Calculated properties

## Pb3CdTe2Se2 in Cm, 1 + 1 superlattice
r2SCAN results
remark: doubtful
me*: 0.19 m_0